DFT results

Q: What does MACE-MPA-0 (machine-learned potential) give for Cu3NiTe4 (space group P-43m, no. 215)?
A: The B_0 is 18 GPa.